{"formula": "SiC", "sg": "P63mc, hexagonal", "case": "primary C recoil, 4H, one of the symmetry-inequivalent sites, CN = 4 (Si), 192-atom box, 0 K, E_PKA = 42.8 eV, directed toward a NN ~3° off the bond line, 3° to the closest NN direction, 68° to c, impact parameter b = 0.1 Å for Si at 1.9 Å downrange, single run", "xc": "PBEsol on r2SCAN geometries", "remark": "not checked against measurements", "potential energy over the perfect crystal's (at the trajectory's highest frame) [eV]": 32.08}
{"formula": "Si", "sg": "Fd-3m, cubic", "case": "primary Si recoil, E_PKA = 11.9 eV, single run, coordination 4 Si, 144-atom box, 0 K, recoil angle ≈3° to [311] and 32° to a PKA-to-neighbor bond vector, impact parameter b = 1.2 Å for Si 2.0 Å ahead", "xc": "RPBE on r2SCAN geometries", "remark": "not checked against measurements", "potential energy over the perfect crystal's (at the trajectory's highest frame) [eV]": 9.45}
{"formula": "MgO", "sg": "Fm-3m", "case": "recoiling O atom, bonded to 6 Mg, 184-atom cell at 0 K, kicked about 3° off [110], 44° from pointing at a bonded neighbour, on a line that passes 0.2 Å from the O atom 3.0 Å ahead, one trajectory after a recoil of 20.6 eV", "xc": "PBEsol on r2SCAN geometries", "remark": "not checked against measurements", "potential energy over the perfect crystal's (at the trajectory's highest frame) [eV]": 15.30}
{"formula": "AlN", "sg": "P63mc, hexagonal", "case": "primary Al recoil, hexagonal wurtzite lattice, struck atom bound to 4 nitrogen atoms, cell of 192 atoms at 0 K, a single 42.8 eV recoil in the [0.91 -0.22 -0.69 -1] direction, 48° from heading straight for a bonded atom, initial line of flight missing the nitrogen atom 4.3 Å ahead by 0.9 Å", "xc": "PBEsol on r2SCAN geometries", "remark": "not checked against measurements", "potential energy over the perfect crystal's (at the trajectory's highest frame) [eV]": 30.21}
{"formula": "Si3N4", "case": "primary N recoil, β-Si3N4 structure, PKA off the threefold axes with 3 Si neighbors, 182-atom supercell, 0 K, recoil direction ~3° from [-1010] and 55° from the direction to a bonded neighbor, impact parameter 0.5 Å with the N atom 4.1 Å ahead, single trajectory, PKA energy 17.2 eV", "xc": "PBEsol on r2SCAN geometries", "remark": "not checked against measurements", "potential energy over the perfect crystal's (at the trajectory's highest frame) [eV]": 13.56}
{"formula": "C", "sg": "Fd-3m, cubic", "case": "primary C recoil, E_PKA = 32.6 eV, single run, coordination 4 C, 184-atom box, 0 K, recoil angle ≈3° to [-1-1-1] and 69° to a PKA-to-neighbor bond vector, impact parameter b = 0.2 Å for C 4.6 Å ahead", "xc": "PBEsol on r2SCAN geometries", "remark": "not checked against measurements", "potential energy over the perfect crystal's (at the trajectory's highest frame) [eV]": 26.42}
{"formula": "Ge", "sg": "Fd-3m, cubic", "case": "primary Ge recoil, E_PKA = 32.6 eV, single run, coordination 4 Ge, 144-atom box, 0 K, recoil angle ≈3° to [110] and 37° to a PKA-to-neighbor bond vector, impact parameter b = 0.2 Å for Ge 4.0 Å ahead", "xc": "HSE06 on r2SCAN geometries", "remark": "not checked against measurements", "potential energy over the perfect crystal's (at the trajectory's highest frame) [eV]": 23.94}
{"formula": "Al2O3", "case": "primary Al recoil, structure: corundum, PKA coordination: 6 O, cell: 190 atoms, temperature: 0 K, recoil angle to [0001]: ~3°, angle from head-on to a bonded neighbor: 46°, impact parameter: 0.1 Å (Al atom 2.6 Å ahead), recoil energy: 27.1 eV, one trajectory", "xc": "RPBE on r2SCAN geometries", "remark": "not checked against measurements", "potential energy over the perfect crystal's (at the trajectory's highest frame) [eV]": 17.02}
{"formula": "GaAs", "sg": "F-43m, cubic", "case": "primary As recoil, one 14.3 eV recoil event along [0.75 0.4 1] in a 144-atom cell at 0 K, 4-fold coordinated by Ga, launched 54° from the vector to a bonded neighbour, initial line of flight passing 1.3 Å from the As atom 3.8 Å ahead", "xc": "r2SCAN molecular dynamics", "potential energy over the perfect crystal's (at 6.74 fs) [eV]": 0.74, "potential energy over the perfect crystal's (at 8.64 fs) [eV]": 1.13, "potential energy over the perfect crystal's (at 12.54 fs) [eV]": 1.98, "potential energy over the perfect crystal's (at 18.65 fs) [eV]": 3.08, "potential energy over the perfect crystal's (at 27.3 fs) [eV]": 4.00, "potential energy over the perfect crystal's (at 41.61 fs) [eV]": 6.77}
{"formula": "SiGe", "sg": "F-43m, cubic", "case": "primary Ge recoil, primary knock-on atom with 4 bonds to Si, given 20.6 eV of kinetic energy along [1 0.08 0.09], 55° from head-on with a bonded neighbor, aimed 1.4 Å wide of the Si atom 4.4 Å ahead, one 144-atom simulation at 0 K", "xc": "PBEsol on r2SCAN geometries", "remark": "not checked against measurements", "potential energy over the perfect crystal's (at the trajectory's highest frame) [eV]": 14.45}
{"formula": "SiO2", "case": "recoiling O atom, α-quartz structure, bonded to 2 Si, 180-atom cell at 0 K, kicked about 3° off [11-20], 22° from pointing at a bonded neighbour, on a line that passes 0.3 Å from the O atom 4.9 Å ahead, one trajectory after a recoil of 39.1 eV", "xc": "HSE06 on r2SCAN geometries", "remark": "not checked against measurements", "potential energy over the perfect crystal's (at the trajectory's highest frame) [eV]": 28.83}
{"formula": "HfO2", "case": "primary O recoil, monoclinic baddeleyite structure, axes a < b < c, β = 99°, bonded to 4 Hf, 192-atom cell at 0 K, kicked along [-1 0.34 0.28], 20° from pointing at a bonded neighbour, on a line that passes 0.7 Å from the Hf atom 2.0 Å ahead, one trajectory after a recoil of 29.7 eV", "xc": "HSE06 on r2SCAN geometries", "remark": "not checked against measurements; the pseudopotentials are a few % off in the closest collision", "potential energy over the perfect crystal's (at the trajectory's highest frame) [eV]": 21.54}